* Al₄NiThSi₂ [No. 123]: r2SCAN mean imaginary dielectric constant ε₂ due to interband transitions at wavelengths of 800 to 2500 nm 41
* SnPdSc [No. 190]: r2SCAN mean imaginary dielectric constant ε₂ due to interband transitions at wavelengths of 800 to 2500 nm 27